Computed values

MoNiSi2 (space group #123) was studied in MACE-MPA-0 (machine-learned potential) (remark: without LO-TO splitting), where its top optical phonon equals 286 cm⁻¹.